With r2SCAN+rVV10, we obtain for a free-standing (111) slab of polar orthorhombic (Pca21) ZrO$_2$ with 6 cation layers (polar axis c, with 1 × (OH⁻ added on the positive face and H⁺ added on the negative face), doped with 2 N for O and 1 O vacancy per 46 Å² cell, dopants in the outermost cation layer at the polarization's negative face) (remark: not checked against measurements; includes a lasting rearrangement of the host) a nitrogen doping energy ΔE for film + NH$_3$ → doped film + H$_2$O of 2.413 eV per N.
With DD-r2SCAN, we obtain for fluorine in an interstitial position neighboring hafnium on the silicon site in quartz (SiO$_2$) (space group P3$_2$21) (spin magnetic moments of 1 and 0 μB in charge states 0 and -1, respectively, metastable in charge state 0) (remark: from an extrapolated curve; such barriers missed their lab check, and real ones can be far lower) a classical h⁺ capture barrier (CCD curve crossing, q$_{initial}$ = -1) of 0.43 eV.
Calculations on a Ga atom (bonded to 5 O; 3.22 Å from the defect) at an O vacancy holding one H (charge +1; as H on metal; the missing O was bonded to 2 Ga and 1 Zn; nearest metals Ga at 1.7 Å, Zn at 2.0 Å, Ga at 2.5 Å, Ga at 2.8 Å and Ga at 3.2 Å) in amorphous gallium zinc oxide with an atomic Ga:Zn ratio of 5:1 with r2SCAN (remark: such values missed their lab check; a learned potential made the glass) yield a C_Q (e²qQ/h) of ⁷¹Ga of 10.1 MHz and an asymmetry parameter of the nuclear quadrupole interaction of 0.70.
With harmonic transition-state theory on optB88-vdW//rev-vdW-DF2, we obtain for the reaction Ir(EtCp)(chd)* → Ir(EtCp)* + chd* on Ir(111) precovered with 7.4 O per nm² (1.61 nm² cell, chd: 1,3-cyclohexadiene) (remark: the same calculation in rev-vdW-DF2 missed its lab check on clean surfaces' barriers; includes a transfer of charge that depends on the cell, and is probably overstated; an adsorbed state may be short-lived; DFT didn't follow the whole path; may be too fast, as any rise to the separated fragments isn't counted) a base-10 logarithm of the forward reaction rate constant in s⁻¹ at 200 °C of -0.2, a base-10 logarithm of the forward reaction rate constant in s⁻¹ at 300 °C of 1.9 and a base-10 logarithm of the forward reaction rate constant in s⁻¹ at 400 °C of 3.5.
Calculations on a substitutional tin impurity neighboring a substitutional nitrogen impurity in Ge-I (at the measured lattice, charge +1, C3v symmetry, atom: the defect's N, with 3 Ge and 1 Sn as neighbours) with r2SCAN yield an Einstein frequency along the stiffest axis (all other atoms fixed) of 406 cm-1, an Einstein wavenumber along the intermediate principal axis (all other atoms fixed) of 386 cm-1 and an Einstein-oscillator wavenumber ν̃_E for one atom vibrating along its axis of smallest force constant in an otherwise rigid lattice of 385 cm-1.
With r2SCAN+rVV10, we obtain for Ni_3 on unpassivated Si(100) p(2×2) (buckled-dimer reconstruction) (lowest-energy structure lying parallel to the surface) (remark: an atom lies within the surface; the lowest form lies wholly beneath the top layer; the flat form isn't level) a minimum Ni-Ni interatomic distance in the cluster of 2.74 Å, a closest contact with a surface Si atom of 2.22 Å, a q$_B$(cluster) of -0.65 e, a net Hirshfeld spin moment of the cluster of 0.0 μB and an energy to detach the cluster from the support with its shape held frozen (positive if bound) of 10.41 eV.
With RPBE//rev-vdW-DF2, we obtain for HI adsorbed on Rh(111) precovered with 1.9 (Cp) per nm² (1.57 nm² cell) (remark: the same calculation in rev-vdW-DF2 missed its lab check on clean surfaces) an E$_{ad}$ (negative = bound) of 0.14 eV.
Calculations on a Si dangling bond (backed by two N and one O) with added O (charge 0; spin moment 1 μB; at the interface; nearest its centre are O at 0.8 Å, Si at 0.8 Å and N at 2.1 Å) in a stack of SiO$_2$-on-Si$_3$N$_4$ structure with PBEsol on HSE06 geometries (remark: atoms' shifts narrowly missed their lab check; one small model of the interface; a lower structure may be missing) yield a change in initial-state O 1s binding energy caused by the defect at one atom 2.9 Å from its centre of -0.17 eV, a change in initial-state Si 2p binding energy caused by the defect at one atom 3.0 Å from its centre of 0.05 eV, a change in initial-state O 1s binding energy caused by the defect at one atom 3.1 Å from its centre of -0.22 eV, a change in initial-state Si 2p binding energy caused by the defect at one atom 3.1 Å from its centre of -0.05 eV, a change in initial-state O 1s binding energy caused by the defect at one atom 3.3 Å from its centre of -0.14 eV and a change in initial-state Si 2p binding energy caused by the defect at one atom 3.4 Å from its centre of -0.21 eV.